Simulation summary

formula  symmetry  case  method  remark  formation energy [eV]
Co2NiAgAl4  Cmmm  neutral Al-on-Ni antisite, 32-atom cell, from the pure elements  GGA-PBEsol  -  1.88
anti-ReO3-type trisodium nitride  -  neutral N vacancy, 32-atom cell, N-rich growth conditions  r2SCAN meta-GGA  -  0.02
Ca<sub>4</sub>RhPd<sub>3</sub>  P4/mmm  neutral Rh vacancy, 32-atom simulation cell, with respect to the elemental phases  rev-vdW-DF2  doubtful: it includes the strain energy of another functional's geometry  0.06
RbGaF<sub>3</sub>  P1  neutral Cu at an interstitial site, 30-atom simulation cell, with respect to the elemental phases  GGA-PBEsol  doubtful: two programs disagree under PBEsol  2.68
W<sub>3</sub>Mo<sub>2</sub>S<sub>5</sub>Se<sub>5</sub>  Cm  neutral S vacancy (site 1 of 5), 30-atom simulation cell, with respect to the elemental phases  HSE06+D3(BJ)  doubtful: it includes the strain energy of another functional's geometry  3.93
Mg3VO4  Pm-3m  neutral V vacancy, 32-atom cell, from the pure elements  HSE06 hybrid DFT  doubtful: it includes the strain energy of another functional's geometry  1.32
Sn<sub>3</sub>Si<sub>5</sub>  Pm  neutral Si vacancy (site 2 of 5), 32-atom cell, Sn-rich growth conditions  SevenNet-0 (machine-learned potential)  -  0.93
V<sub>3</sub>Cr<sub>5</sub>  P4/mmm  neutral O at an interstitial site, 32-atom cell, Cr-rich growth conditions  DFT-LDA  doubtful: it includes the strain energy of another functional's geometry  -2.13
Ti<sub>5</sub>In<sub>2</sub>Sb  I4/mmm  neutral Sb-on-Ti antisite (next to 4 In, 2 Sb and 6 Ti), 32-atom simulation cell, with respect to the elemental phases  r2SCAN meta-GGA  -  1.08
Cu<sub>6</sub>BiO<sub>8</sub>  Fm-3m  neutral Cu self-interstitial, 30-atom simulation cell, with respect to the elemental phases  DFT-LDA  doubtful: it includes the strain energy of another functional's geometry  1.85
BaPd<sub>2</sub>Ge  P6<sub>3</sub>/mmc  neutral Ge vacancy, 32-atom simulation cell, with respect to the elemental phases  r²SCAN+SOC  doubtful: it includes the strain energy of another functional's geometry  2.33
Sb6S2Se2Te5  P-1  neutral Se-on-Sb antisite (next to 1 S), 30-atom cell, from the pure elements  r²SCAN+D3(BJ)  doubtful: it includes the strain energy of another functional's geometry  1.02
Pt3Sn2  Cmcm  neutral Pt vacancy (9-fold site), 30-atom cell, Pt-rich  GGA-PBEsol  -  0.94
CuGe<sub>2</sub>P<sub>3</sub>  Imm2  neutral O at an interstitial site, 30-atom simulation cell, with respect to the elemental phases  PBEsol+D3(BJ)  doubtful: it includes the strain energy of another functional's geometry  -1.49
ScAl4N5  I-4m2  neutral Al vacancy (site 1 of 2), 50-atom cell, from the pure elements  optPBE-vdW  doubtful: it includes the strain energy of another functional's geometry  9.13
Ga<sub>7</sub>P<sub>6</sub>As  Cm  neutral As-on-P antisite (site 6 of 6), 28-atom simulation cell, with respect to the elemental phases  r²SCAN+D3(BJ)  doubtful: it includes the strain energy of another functional's geometry  0.16